Calculated properties

With LDA on r2SCAN+rVV10 geometries, we obtain for a shorted capacitor of wurtzite AlN (0001) between Ni(110) electrodes (8 cation planes thick, fcc Ni strained to fit the film, abrupt single-domain model) (remark: not checked against measurements) an electric field in the film perpendicular to the interfaces (positive in the polarisation direction) of -3.1 MV/cm. With RPBE on r2SCAN+rVV10 geometries, we obtain for a Pca2_1 ZrO2(111) ferroelectric capacitor with Pt(111) electrodes under short-circuit boundary conditions (single-domain film of 6 cation layers, sharp interfaces, fcc Pt electrodes strained to the film lattice, P relative to cubic fluorite) (remark: not checked against measurements) an electric field in the film perpendicular to the interfaces (positive in the polarisation direction) of -0.5 MV/cm. With r2SCAN+rVV10, we obtain for a shorted capacitor of tetragonal (P4mm) BaTiO3 (001) between Pt(001) electrodes (13 cation planes thick, ending in BaO, fcc Pt strained to fit the film, abrupt single-domain model) (remark: not checked against measurements) an electric field in the film perpendicular to the interfaces (positive in the polarisation direction) of 1.8 MV/cm. With r2SCAN+rVV10, we obtain for a short-circuited W(110)/Hf0.5Zr0.5O2(001)/W(110) capacitor with a polar Pca2_1 film (8 cation planes thick, ordered alloy, bcc W strained to fit the film, abrupt single-domain model, polarization counted from cubic fluorite, with Ti in place of all the outermost cations at its top interface, polarized toward the top interface) (remark: not checked against measurements) an electric field in the film perpendicular to the interfaces (positive in the polarisation direction) of 1.7 MV/cm. With PBEsol on r2SCAN+rVV10 geometries, we obtain for a ferroelectric o-phase (Pca21) Hf0.5Zr0.5O2 (001) layer between two grounded Hf-terminated HfN (111) contacts (NaCl-type HfN strained onto a cation-ordered film of 8 cation planes, sharp-interface monodomain model, polarization relative to the cubic CaF₂-type structure) (remark: not checked against measurements; the electrode is strained by up to 5.3%; the film became distorted at an interface) an electric field in the film perpendicular to the interfaces (positive in the polarisation direction) of -1.6 MV/cm. Calculations on a short-circuited Ir(001)/KNbO3(001)/Ir(001) capacitor with a tetragonal P4mm film (17 cation planes thick, ending in KO, fcc Ir strained to fit the film, abrupt single-domain model) with r2SCAN+rVV10 (remark: not checked against measurements; carriers spilled into the film in r2SCAN+rVV10, so barriers and fields reflect a pinned band edge, not the interface) yield an electric field in the film perpendicular to the interfaces (positive in the polarisation direction) of -1.8 MV/cm. With r2SCAN+rVV10, we obtain for a shorted capacitor of polar (Pca21) Hf0.5Zr0.5O2 (001) between NiO2-ended LaNiO3(001) electrodes (8 cation planes thick, ordered alloy, cubic perovskite LaNiO3 strained to fit the film, abrupt single-domain model, polarization counted from cubic fluorite) (remark: not checked against measurements; the electrode is strained by up to 6.2%; an electrode reconstructed; a band edge is near the Fermi level in r2SCAN+rVV10, so carriers may spill into the film) an electric field in the film perpendicular to the interfaces (positive in the polarisation direction) of -2.2 MV/cm. Calculations on (0001)-oriented wurtzite AlN between shorted (110)-oriented tungsten electrodes (12 cation layers thick, bcc W strained to match the film, abrupt interfaces, single domain) with PBEsol on r2SCAN+rVV10 geometries (remark: not checked against measurements) yield an electric field in the film perpendicular to the interfaces (positive in the polarisation direction) of 3.0 MV/cm. With RPBE on r2SCAN+rVV10 geometries, we obtain for (001)-oriented m-ZrO2 (P21/c) between two ruthenium (0001) electrodes shorted to each other (8 cation planes thick, clamped to the polar phase's lattice, twofold axis a along the polar phase's long axis, hcp Ru strained to fit the film, abrupt single-domain model) (remark: not checked against measurements; the electrode is strained by up to 5.5%) an out-of-plane electric field strength in the film of 0.0 MV/cm. With PBEsol on r2SCAN+rVV10 geometries, we obtain for a ferroelectric o-phase (Pca21) ZrO2 (001) layer between two grounded Ti-terminated TiN (111) contacts (8 cation layers, rock-salt TiN strained to match the film, abrupt interfaces, single domain, polarization referenced to cubic fluorite) (remark: not checked against measurements; a band edge is near the Fermi level in r2SCAN+rVV10, so carriers may spill into the film) an electric field in the film perpendicular to the interfaces (positive in the polarisation direction) of -2.7 MV/cm. With LDA on r2SCAN+rVV10 geometries, we obtain for a ferroelectric o-phase (Pca21) Hf0.5Zr0.5O2 (001) layer between two grounded Zr-terminated ZrN (111) contacts (NaCl-type ZrN strained onto a cation-ordered film of 8 cation planes, sharp-interface monodomain model, polarization relative to the cubic CaF₂-type structure) (remark: not checked against measurements; the electrode is strained by up to 6.7%; a band edge is near the Fermi level in r2SCAN+rVV10, so carriers may spill into the film) an electric field in the film perpendicular to the interfaces (positive in the polarisation direction) of -2.9 MV/cm. Calculations on a ferroelectric o-phase (Pca21) HfO2 (001) layer between two grounded Ta-terminated TaC (111) contacts (8 cation layers, rock-salt TaC strained to match the film, abrupt interfaces, single domain, polarization referenced to cubic fluorite) with LDA on r2SCAN+rVV10 geometries (remark: not checked against measurements) yield an electric field in the film perpendicular to the interfaces (positive in the polarisation direction) of 3.3 MV/cm. Calculations on a capacitor at V = 0 (film: wurtzite GaN (0001), both electrodes: NiSi2 (111) with Si termination) (8 cation monolayers, fluorite-structured NiSi2 epitaxially strained to the film, atomically sharp interfaces, single domain) with LDA on r2SCAN+rVV10 geometries (remark: not checked against measurements; carriers spilled into the film in r2SCAN+rVV10, so barriers and fields reflect a pinned band edge, not the interface) yield an electric field in the film perpendicular to the interfaces (positive in the polarisation direction) of 5.4 MV/cm. Calculations on a short-circuited Ru(0001)/Hf0.5Zr0.5O2(111)/Ru(0001) capacitor with a polar Pca2_1 film (film thickness 6 cation planes, ordered cation arrangement, misfit strain taken up by hcp Ru, sharp interfaces, no domain walls, P measured from cubic fluorite, N-rich upper interface (+1/2 per outermost cation), P toward the lower interface) with TASK on r2SCAN+rVV10 geometries (remark: not checked against measurements) yield an electric field in the film perpendicular to the interfaces (positive in the polarisation direction) of -0.8 MV/cm. With PBEsol on r2SCAN+rVV10 geometries, we obtain for (0001)-oriented wurtzite GaN between shorted (111)-oriented aluminum electrodes (8 cation planes thick, fcc Al strained to fit the film, single domain) (remark: not checked against measurements; an electrode reconstructed; an interface reacted; sensitive to the k-mesh) an electric field in the film perpendicular to the interfaces (positive in the polarisation direction) of 0.8 MV/cm. Calculations on a capacitor at V = 0 (film: wurtzite Zn0.67Mg0.33O (0001), both electrodes: TiN (111) with Ti termination) (8 cation layers thick, ordered alloy with zigzag minority-cation chains, rock-salt TiN strained to match the film, single domain) with RPBE on r2SCAN+rVV10 geometries (remark: not checked against measurements; the electrode is strained by up to 6.1%; an interface reacted; carriers spilled into the film in r2SCAN+rVV10, so barriers and fields reflect a pinned band edge, not the interface) yield an electric field in the film perpendicular to the interfaces (positive in the polarisation direction) of 7.8 MV/cm. Calculations on a short-circuited Pt(001)/PbTiO3(001)/Pt(001) capacitor with a tetragonal P4mm film (17 cation planes thick, ending in PbO, fcc Pt strained to fit the film, abrupt single-domain model, with Ca in place of all the outermost cations at its top interface, polarized toward the top interface) with LDA on r2SCAN+rVV10 geometries (remark: not checked against measurements; carriers spilled into the film in r2SCAN+rVV10, so barriers and fields reflect a pinned band edge, not the interface) yield an electric field in the film perpendicular to the interfaces (positive in the polarisation direction) of -3.8 MV/cm. With PBEsol on r2SCAN+rVV10 geometries, we obtain for a Pca2_1 Hf0.5Zr0.5O2(111) ferroelectric capacitor with Ir(111) electrodes under short-circuit boundary conditions (thickness = 6 cation planes, ordered alloy configuration, misfit strain applied to the fcc Ir electrodes, abrupt interfaces and a single domain assumed, polarization w.r.t. nonpolar cubic fluorite) (remark: not checked against measurements) an electric field in the film perpendicular to the interfaces (positive in the polarisation direction) of 0.9 MV/cm. Calculations on (0001)-oriented wurtzite ZnO between shorted (111)-oriented iridium electrodes (idealized single-domain stack with sharp interfaces, film of 8 cation planes, its in-plane lattice imposed on cubic close-packed Ir) with PBEsol on r2SCAN+rVV10 geometries (remark: not checked against measurements; carriers spilled into the film in r2SCAN+rVV10, so barriers and fields reflect a pinned band edge, not the interface) yield an electric field in the film perpendicular to the interfaces (positive in the polarisation direction) of 4.4 MV/cm. With r2SCAN+rVV10, we obtain for a ferroelectric o-phase (Pca21) ZrO2 (001) layer between two grounded C-terminated TaC (111) contacts (8 cation layers, rock-salt TaC strained to match the film, abrupt interfaces, single domain, polarization referenced to cubic fluorite) (remark: not checked against measurements; an electrode reconstructed) an electric field in the film perpendicular to the interfaces (positive in the polarisation direction) of 0.0 MV/cm. Calculations on a shorted capacitor of wurtzite AlN (0001) between Ti-ended TiN(111) electrodes (12 cation planes thick, rock-salt TiN strained to fit the film, abrupt single-domain model) with TASK on r2SCAN+rVV10 geometries (remark: not checked against measurements; sensitive to spin) yield an electric field in the film perpendicular to the interfaces (positive in the polarisation direction) of 1.9 MV/cm. With LDA on r2SCAN+rVV10 geometries, we obtain for a RhAl(001)/BaTiO3(001)/RhAl(001) capacitor (P4mm film, Rh-terminated electrodes) under short-circuit boundary conditions (16 cation planes thick, ending in TiO2 below and BaO above, CsCl-type RhAl strained to fit the film, abrupt single-domain model, polarized toward the top interface, reached by spontaneous reversal from the opposite polarity) (remark: not checked against measurements; the electrode is strained by up to 5.7%; a band edge may be pinned at the Fermi level) an electric field in the film perpendicular to the interfaces (positive in the polarisation direction) of 0.4 MV/cm. With LDA on r2SCAN+rVV10 geometries, we obtain for a short-circuited Ir(001)/BaTiO3(001)/Ir(001) capacitor with a tetragonal P4mm film (16 cation planes thick, ending in TiO2 below and BaO above, fcc Ir strained to fit the film, abrupt single-domain model, polarized away from the top interface) (remark: not checked against measurements; carriers spilled into the film in r2SCAN+rVV10, so barriers and fields reflect a pinned band edge, not the interface) an electric field in the film perpendicular to the interfaces (positive in the polarisation direction) of -0.4 MV/cm. Calculations on a Pca2_1 ZrO2(111) ferroelectric capacitor with Ni(111) electrodes under short-circuit boundary conditions (single-domain film of 6 cation layers, sharp interfaces, fcc Ni electrodes strained to the film lattice, P relative to cubic fluorite) with RPBE on r2SCAN+rVV10 geometries (remark: not checked against measurements) yield an electric field in the film perpendicular to the interfaces (positive in the polarisation direction) of 0.5 MV/cm.